Calculated properties

formula  space group  case  theory  remark  result
reaction of H3O⁺(aq) with the SiGe model cluster Ge(SiH3)3-SiH3 that hydrolyzes the Ge–Si bond  -  3 additional explicit waters, etchant concentration 1 mol/L, direct mechanism with no adduct formation, alternative to the lowest-energy path located  ωB97M-V/C-PCM//B3LYP-D4  this method missed its lab check; ωB97M-V's barriers for Ge and SiGe are far above those from measured etch rates  Gibbs free energy of activation ΔG‡ at 25 °C for the greatest climb from the reactants or any previously reached minimum 210.5 kJ mol⁻¹
cyclo[C(CH2CH2)CHCHCHCH] adsorbed on Ir(100)  -  -  RPBE//rev-vdW-DF2  the same calculation in rev-vdW-DF2 missed its lab check  formation energy (reference species: CH4(g), H2(g)) 6.81 eV
clean m-ZrO2(001)  -  etch step CHF3(g) → CF2 (near the surface, with no covalent bond to it) + F (on 2 Zr) + H (on 1 O) (CHF3 breaking its C-F bond), in-plane supercell area: 1.07 nm2  ωB97M-V//r2SCAN+rVV10  not checked against measurements; the surface is metastable, as it has a lower form  adsorption energy before reaction (negative if bound) -0.64 eV; reaction energy with the separated reactants as the zero of energy -0.61 eV
CaF2  Fm-3m  Ni migration by the interstitial mechanism, path: the lowest for long-range travel, charge +2  GGA-PBEsol  a rival form or path lies close; the supercell may bias an open shell's anisotropy; not checked against measurements  lowest slope of migration energy vs. tensile biaxial strain in the (001) plane among hop orientations -118 meV/%; dE_m/dε for in-plane biaxial strain, (001) plane (ε > 0 in tension, max. over orientations) -52 meV/%; min. dE_m/dε over orientations (uniaxial stress ∥ [110], tensile ε > 0) -107 meV/%; upper limit over orientations of the slope of hopping barrier versus tensile strain, uniaxial loading along [110] 46 meV/%
Ir at the coincidence interface of Mo(001) with TiN(001)  -  one solute atom per 0.79 nm², matched at 8:9 surface cells, rotated by 45°, TiN strained by -0.7% and -0.7%  r²SCAN  this method missed its lab check; an idealized interface, with no sites tried inside the TiN; may not be fully relaxed  Rice-Wang ΔW_sep per solute, solute retained on the cleaved TiN surface (< 0 embrittling) 5.12 eV; change in interfacial work of separation ΔW_sep per area, solute on the TiN side after fracture 1.03 J/m^2
acetic acid adsorbed on fluorinated bixbyite In2O3(111), with 10.1 F per nm²  -  adsorbed as the whole molecule, 0.56 per square nanometre  r2SCAN+rVV10  one of several forms of this termination  d_min(O_ads-In_surf) 2.16 angstrom; shortest O-H···F hydrogen bond length, from adsorbate H to acceptor F 1.48 angstrom; largest-magnitude change in C-O bond length on adsorption (signed) -0.063 angstrom; largest-magnitude change in O-H bond length on adsorption (signed) 0.053 angstrom; largest-magnitude change in C-H bond length on adsorption (signed) -0.006 angstrom
amorphous Nb2O5  -  reaction Nb-O + NH3 → Nb-NH2 + H-O of one molecule with one Nb-O bond, at one 2 Å bond picked as typical, with the attacked Nb bonded to 6 O, and the leaving O to 2 Nb at an angle of 148° to the bond  r2SCAN+rVV10  this method missed its lab check on reaction energies; a learned potential made the glass; other bonds change too; the search is unsure in glasses with a metal; the attacked bond doesn't fully break  energy of reaction from the separated gas molecule and glass, negative when energetically favored 0.35 eV
cubic Al2La  Fd-3m, #227  randomly placed La atoms on Al sites, 5.9 defects per 100 lattice sites, i.e. 9% of the Al sublattice  GGA-PBEsol  from only two cells  shortest La–La distance 2.88 angstrom; minimum La–Al nearest-neighbor distance 2.96 angstrom; shortest Al–Al distance 2.62 angstrom
gaseous VO(OEt)3  -  name: triethoxooxovanadium  G0W0@ωB97X-D3(BJ)//ωB97X-D3(BJ)  not checked against measurements  vertical ionization energy from occupied level 1 (counted from the HOMO, degenerate levels as one) 10.0 eV; vertical ionization energy from occupied level 2 (counted from the HOMO, degenerate levels as one) 10.5 eV; vertical ionization energy from occupied level 3 (counted from the HOMO, degenerate levels as one) 11.1 eV; vertical ionization energy from occupied level 4 (counted from the HOMO, degenerate levels as one) 11.6 eV; vertical ionization energy from occupied level 5 (counted from the HOMO, degenerate levels as one) 12.3 eV; vertical ionization energy from occupied level 6 (counted from the HOMO, degenerate levels as one) 13.1 eV
protolytic ligand substitution of HfI4(g) with HN(CH3)2(g) that produces Hf(N(CH3)2)I3(g) and releases HI(g)  -  -  ωB97X-D3(BJ)  -  Hf-N bond length in the first product (bond formed by the reaction) 1.97 angstrom; Hf–N Mayer bond order in the first product (new bond) 1.24; Hf Hirshfeld charge (first product) 0.48 e; newly formed H–I bond distance in product 2 1.61 angstrom; H-I Mayer BO (bond formed, product 2) 0.99
gaseous ZnMe(nPr)  -  name: methyl(propyl)zinc  binary-encounter-Bethe (BEB) theory on G0W0 levels//ωB97X-D3(BJ)  not checked against measurements  electron-impact total ionization cross section (TICS) at 10 eV 0.150 Å²; electron-impact total ionization cross section (TICS) at 12 eV 0.585 Å²; electron-impact total ionization cross section (TICS) at 15 eV 2.23 Å²; electron-impact total ionization cross section (TICS) at 20 eV 5.59 Å²; electron-impact total ionization cross section (TICS) at 30 eV 10.5 Å²; electron-impact total ionization cross section (TICS) at 50 eV 14.5 Å²
Ga_Hf defect near the interface between amorphous HfO2 and the amorphous InGaZnO4 beneath it  -  layer: amorphous HfO2, distance from interface 2: 0.6 Å, bonded atoms: 8 O  HSE  one site in one model  total spin magnetisation in charge state +1 0.00 Bohr magnetons; shortest bond length of the Ga atom, to O, charge state +1 1.871 angstrom; IAO partial charge on Ga (charge state +1) 1.04 e
amorphous indium gallium zinc oxide with an atomic ratio of In:Ga:Zn = 3:1:1  -  O atom (bonded to 2 In and 1 Zn; 3.08 Å from the defect) at an O vacancy with one H 2.8 Å away (charge -1; as H on metal; the missing O was bonded to 3 In and 1 Ga; the metals nearest to the vacant site are Ga at 1.4 Å, In at 2.0 Å, In at 2.5 Å, In at 3.6 Å and Ga at 3.9 Å)  HSE06 on r2SCAN geometries  such values missed their lab check; a learned potential made the glass; metals trap two of the electrons, and in HSE06 such forms are almost never as stable as charge +1  nuclear quadrupole coupling constant C_Q of ¹⁷O 5.17 MHz
bare rhodium (111) substrate  -  band of the rock of CH3 bonded to Al (mixed with the Al-C stretch of CH3 bonded to Al; 2 modes per cell) at the reacting site after the step AlMe3 → AlMe2* + Me*, slab model with a cell area of 1.0 nm²  GGA-PBEsol  such values missed their lab check in r2SCAN+rVV10; the product may have lower forms  intensity-weighted mean harmonic frequency 637 cm^-1
gaseous GaCp3  -  name: tris(cyclopentadienyl)gallium  binary-encounter-Bethe (BEB) theory on Hartree-Fock orbitals with an ωB97M-V threshold  not checked against measurements  electron-impact total ionization cross section (TICS) at 70 eV 35.6 Å²; electron-impact total ionization cross section (TICS) at 100 eV 34.5 Å²; electron-impact total ionization cross section (TICS) at 200 eV 27.4 Å²; electron-impact total ionization cross section (TICS) at 500 eV 16.2 Å²; electron-impact total ionization cross section (TICS) at 1000 eV 9.89 Å²
(0001)-oriented α-Al2O3 with its surface hydroxylated to 15.3 bridging OH per nm²  -  surface Al atom (bonded to 5 O; 1.4 Å below the adsorbate-free surface's top heavy atom) beside intact adsorbed NbCl5, coverage 0.73 × 10¹⁴ cm⁻²  HSE06 ΔSCF on r2SCAN+rVV10 geometries  its lab check passed, but had no case like this; a bond of the surface opens  aluminum 2p3/2 core-electron binding energy shift (ΔCEBE) from the same level in the substrate 0.47 eV
single silicon vacancy near the boundary between SiO2 and (110) Si0.75Ge0.25 epitaxially strained to Si  -  d_int = 4.7 Å in Si0.75Ge0.25 (interface #1), 1NN shell: 1 Ge, 3 Si  HSE  one site in one model; this method missed its lab check  vertical transition level relative to the valence band maximum of Si0.75Ge0.25, q = 0 → -1 0.85 eV; reorganization energy in the final charge state, q = 0 → -1 0.21 eV; vertical transition level relative to the valence band maximum of Si0.75Ge0.25, q = -1 → 0 0.40 eV; reorganization energy in the final charge state, q = -1 → 0 0.23 eV; ΔQ (0/-1) 4.1 amu^½ Å
Nb/1T-HfS2 monolayer (single adatom)  -  -  transition-state theory on HSE06//r2SCAN+rVV10 with r2SCAN+rVV10's prefactor  the same calculation in r2SCAN+rVV10 missed its lab check on barriers; may depend on the cell and k-mesh  adatom hop rate per path along the easy diffusion direction at 25 °C 2.7e-11 s⁻¹; adatom hop rate per path along the easy diffusion direction at 100 °C 1.3e-06 s⁻¹; adatom hop rate per path along the easy diffusion direction at 250 °C 0.29 s⁻¹; adatom hop rate per path along the easy diffusion direction at 400 °C 270 s⁻¹
amorphous indium gallium zinc oxide with an atomic ratio of In:Ga:Zn = 10:1:1  -  O atom (bonded to 3 In; to 4 In without the defect; 3.85 Å from the defect) at an O vacancy with one H 2.3 Å away (charge -1; as H on metal; the missing O was bonded to 3 In; the metals nearest to the vacant site are In at 1.5 Å, In at 1.9 Å, In at 2.3 Å, In at 3.1 Å and In at 3.5 Å)  r²SCAN  such values missed their lab check; a learned potential made the glass; it may ionize in a larger cell; metals trap two of the electrons, and in HSE06 such forms are almost never as stable as charge +1  nuclear quadrupole coupling constant C_Q of ¹⁷O 4.23 MHz; quadrupolar asymmetry parameter ηQ 0.27
transition state of the gas-phase ligand exchange Mo(N(CH3)2)4 + Si2H6 → MoH(N(CH3)2)3 + CH3N(CH3)SiH2SiH3  -  triplet PES, step 2/2  ωB97X-V  -  r_Mo–N (bond cleaved in the reaction) 2.16 angstrom; Mo–N Mayer BO (bond cleaved in the reaction) 0.44; r_Si–H (bond cleaved in the reaction) 1.63 angstrom; Si–H Mayer BO (bond cleaved in the reaction) 0.59; distance between the Mo and H atoms that become bonded in the reaction 1.96 angstrom; MBO of the Mo–H bond that forms in the reaction 0.32
m-HfO2  -  As(Hf), +1 charge state, 1 × 10²⁰ defects per cm³, excluding scattering by free carriers, isotropic average  HSE06 (partly with r2SCAN force constants) + T-matrix and Boltzmann transport  the same calculation in r2SCAN missed its lab check on dopants that give free carriers; the defect's scattering is probably a little low; the host's anharmonic force constants fit less well than usual  lattice thermal conductivity reduction at 300 K 16 %; excess thermal resistivity at 300 K 14 m K/kW
ZnTe (F-43m) with P on 3.12% of the Te sites (5.6×10²⁰ cm⁻³)  -  periodic array of neutral dopants, at the undoped r2SCAN+rVV10 lattice, no spin-orbit coupling  LAK on r2SCAN geometries  not checked against measurements  distance of EF below the VB edge (undoped host, equal number of holes, jellium countercharge) 0.161 eV
amorphous ternary oxide containing gallium and zinc in a mole ratio of 1 to 5  -  O atom (bonded to 1 Ga and 3 Zn; 3.01 Å from the defect) at an O vacancy with one H 2.3 Å away (charge -1; as H on metal; the missing O was bonded to 1 Ga and 3 Zn; the metals nearest to the vacant site are Zn at 1.3 Å, Ga at 1.5 Å, Zn at 2.0 Å, Zn at 2.4 Å and Zn at 3.5 Å)  r²SCAN  such values missed their lab check; a learned potential made the glass; metals trap two of the electrons, and in HSE06 such forms are almost never as stable as charge +1  nuclear quadrupole coupling constant C_Q of ¹⁷O 2.45 MHz; quadrupolar asymmetry parameter ηQ 0.61
ZB GaAs  -  As(Ga)–Te(As), charge +1, atom: As with 3 As at 2.46 Å and 3 Ga at 3.08 Å, part of the defect  HSE06 ΔSCF on r2SCAN geometries  such values missed their lab check; one k-point can split like atoms by about 0.3 eV  change in arsenic 3d binding energy from its perfect-crystal value 1.13 eV
vitreous CaMgSi2O6  -  one N2 molecule, at one cell's bottleneck, in a ring of 2 Mg, 4 Si and 6 O atoms, centred 1.74 Å from the nearest atom of the undisturbed glass, closest contact N to Mg 2.38 Å  PBE0-D3(BJ) on r2SCAN+rVV10 geometries  not checked against measurements; a learned potential made the glass; bonds of the glass change  percolation barrier for permeation through the glass, measured from the free gas 1.99 eV; diffusion barrier (highest point on the lowest-barrier path through the glass, relative to the lowest-energy site) 1.80 eV
cubic BN  -  C(B)–H(i), charge -1, spin 1/2, about Cs symmetry, nucleus: H with 1 C at 1.03 Å, part of the defect, 1.03 Å from the atom with the most spin  HSE  this charge is never the stable one  weakest principal component of the ¹H hyperfine interaction -24.7 MHz; middle principal ¹H HFC value by magnitude 28.2 MHz; strongest principal component of the ¹H hyperfine interaction -32.6 MHz
the aqueous cleavage of the Si-N bond of Si(CH3)2(NH2)-NHSiH3 (a cluster model of SiCN) by H2F3⁻  -  3 further explicit waters, etchant at 1 mol/L, associative path  ωB97M-V/C-PCM//B3LYP-D4  this method missed its lab check; the change with temperature is unreliable; probably overstates the barrier, as another protonated group would leave first; ωB97M-V's Si-N barriers are far below those from measured etch rates  log10 of the per-bond transition state theory rate in s⁻¹ at 80 °C in 1 M etchant 4.5
bare AlN(10-10)  -  surface Al atom (bonded to 3 N, and to Cl of the adsorbate; 0.1 Å below the adsorbate-free surface's top heavy atom) beside intact adsorbed Cl2, coverage 1.08 per nm²  r2SCAN ΔSCF on r2SCAN+rVV10 geometries  its lab check passed, but had no case like this; at best metastable, as a reacted form is lower  aluminum 2p3/2 core-electron binding energy shift (ΔCEBE) from the same level in the substrate 0.83 eV; ΔBE_initial(Al 2p3/2) vs. substrate peak 0.77 eV; final-state component of the Al 2p3/2 CLS (referenced to the substrate line) 0.06 eV
diamond cubic Si  Fd-3m, #227  Se(Si)–Te(Si), net spin moment: 0 μB for charge +2, 1 μB for charge +1  HISS  such values missed their lab check  E_rel (q = +2, from the q = +1 geometry) 0.04 eV; Huang–Rhys factor for lattice relaxation after the charge-state change +1 → +2, evaluated in charge state +2 1.7; ħω_eff, charge state q = +2, along the +2/+1 configuration coordinate 21 meV; E_rel (q = +1, from the q = +2 geometry) 0.03 eV; Huang–Rhys factor for lattice relaxation after the charge-state change +2 → +1, evaluated in charge state +1 1.6; ħω_eff, charge state q = +1, along the +2/+1 configuration coordinate 21 meV
hexagonal TaN  P-6m2, #187  cleavage through a sheet of Ru on Ta sites in the (10-10) plane, WC-type structure, 2.95 Ru per nm² or 1 per 4 primitive surface cells, neutral cell, cleaved between planes 1.70 Å apart, N-terminated on one side and Ta-terminated on the other  r²SCAN  r2SCAN probably overstates the clean faces' magnetism  normal traction Tn at rigid opening δ = 0.25 Å 42.0 GPa; normal traction Tn at rigid opening δ = 0.45 Å 51.1 GPa; normal traction Tn at rigid opening δ = 0.65 Å 46.7 GPa; normal traction Tn at rigid opening δ = 0.9 Å 36.8 GPa; normal traction Tn at rigid opening δ = 1.4 Å 12.8 GPa; normal traction Tn at rigid opening δ = 2.2 Å 2.84 GPa
H interstitial in the interfacial region of amorphous SiO2 on the (010) surface of β-Ga2O3  -  1.6 Å from interface 2 in a-SiO2, bonded to 1 O for q = +1 and to 1 Ga for q = -1  HISS  one site in one model; the H stays a proton, with its electrons on the stack's own atoms; its depth differs with its charge; the same calculation in HSE06 missed its lab check  effective electron correlation energy, U_eff, of the defect in charge state 0 -1.61 eV
NH2O⁻ etching step breaking the Si-H bond of Si(OH)-H on an edge of a ten-atom silicon cage cluster (H-capped, (100)-face-like), aqueous  -  3 additional explicit water molecules, 1 M etchant, associative mechanism  ωB97M-V/SMD//B3LYP-D4  this method missed its lab check  ΔG‡ component at 25 °C from the electronic energy in vacuum 58.7 kJ mol⁻¹; continuum solvation contribution to the Gibbs energy of activation at 25 °C 6.4 kJ mol⁻¹; zero-point component ΔE_ZPE of the Gibbs activation energy at 25 °C -18.3 kJ mol⁻¹; thermal enthalpy contribution to the Gibbs free energy of activation at 25 °C -1.4 kJ mol⁻¹; entropic contribution (−TΔS‡) to the Gibbs free energy of activation at 25 °C 6.8 kJ mol⁻¹